compound & system & theory & remark & XPS chemical shift ΔE_b of the Zn 2p level relative to its mean in the defect-free film [eV] \\
\hline
amorphous In-Zn oxide (In:Zn = 1:3) & Zn atom (neighbours O at 1.80, 1.86 and 2.05 Å; nearest metal Zn at 3.01 Å; 2.32 Å from the defect) at an O vacancy (charge +2; the missing O was bonded to 1 In and 3 Zn; nearest metals Zn at 2.3 Å, Zn at 2.3 Å, Zn at 2.5 Å, In at 2.5 Å and Zn at 3.1 Å) & LAK ΔSCF on r2SCAN geometries & not checked against measurements; a learned potential made the glass; includes a lasting rearrangement of the glass; without the cell's charged background, about 0.2 eV higher per unit of positive charge & 0.51 \\